InGaZnO<sub>4</sub> in the amorphous phase, O atom (bonded to 1 Ga and 2 Zn; to 1 In, 1 Ga and 2 Zn without the defect; 2.77 Å from the defect) at interstitial H (charge +1; as a hydroxyl; nearest metals Ga at 2.5 Å, Ga at 2.5 Å, In at 2.8 Å, In at 2.8 Å and Ga at 3.2 Å)
functional: r²SCAN
remark: such values missed their lab check; a learned potential made the glass; includes a lasting rearrangement of the glass
quadrupole coupling C_Q of ¹⁷O: -3.73 MHz
field-gradient asymmetry η: 0.52